First-principles data

## monoclinic In2Ge2O7(010) covered by trigonal MgBr2(0001)
r²SCAN+rVV10 with HSE06 band edges results
VBM of MgBr2 relative to In2Ge2O7: -0.181 eV
CBM of MgBr2 relative to In2Ge2O7: 1.40 eV

## cubic InAs(110) covered by cubic Mg3P2(110)
r²SCAN+rVV10 with HSE06 band edges results
VBM of Mg3P2 relative to InAs: -1.03 eV
CBM of Mg3P2 relative to InAs: 0.912 eV

## trigonal CaCd2As2(0001) covered by rhombohedral RbDyS2(10-11), lattice match 2
r²SCAN+rVV10 with HSE06 band edges results
remark: 4f levels left out
VBM of RbDyS2 relative to CaCd2As2: -2.44 eV
CBM of RbDyS2 relative to CaCd2As2: -0.210 eV

## P-3m1 CaCd2As2(0001) on Fm-3m Cs2TeBr6(111)
r²SCAN+rVV10 with HSE06 band edges results
VBM of CaCd2As2 relative to Cs2TeBr6: 2.41 eV
CBM of CaCd2As2 relative to Cs2TeBr6: 0.875 eV

## hexagonal MoSe2(0001) covered by GaSe(0001) (P-6m2)
r²SCAN+rVV10 with HSE06 band edges results
VBM of GaSe relative to MoSe2: -0.0965 eV
CBM of GaSe relative to MoSe2: 0.283 eV

## Cmce P(010) on Fd-3m Si(111)
r²SCAN+rVV10 with HSE06 band edges results
VBM of P relative to Si: 0.708 eV
CBM of P relative to Si: -0.0151 eV

## cubic PbS(110) covered by rhombohedral Sr2NBr(10-14)
r²SCAN+rVV10 with HSE06 band edges results
VBM of Sr2NBr relative to PbS: -0.772 eV
CBM of Sr2NBr relative to PbS: 1.66 eV

## cubic Si(110) covered by orthorhombic PtF4(010), lattice match 4
r²SCAN+rVV10 with HSE06 band edges results
VBM of PtF4 relative to Si: -0.875 eV
CBM of PtF4 relative to Si: 1.31 eV

## trigonal AgScSe2(0001) covered by cubic RbCl(100), lattice match 2
r²SCAN+rVV10 with HSE06 band edges results
VBM of RbCl relative to AgScSe2: -3.27 eV
CBM of RbCl relative to AgScSe2: 1.68 eV

## trigonal CaMg2N2(0001) covered by 4H SiC(0001)B, lattice match 2
r²SCAN+rVV10 with HSE06 band edges results
VBM of SiC relative to CaMg2N2: -0.761 eV
CBM of SiC relative to CaMg2N2: -0.926 eV

## cubic PbS(110) covered by rhombohedral TlBiS2(10-14), lattice match 4
r²SCAN+rVV10 with HSE06 band edges results
VBM of TlBiS2 relative to PbS: 0.0171 eV
CBM of TlBiS2 relative to PbS: -0.0296 eV

## F-43m BeSe(110) on Pm-3m K3AuO(110)
r²SCAN+rVV10 with HSE06 band edges results
VBM of BeSe relative to K3AuO: -2.46 eV
CBM of BeSe relative to K3AuO: -0.531 eV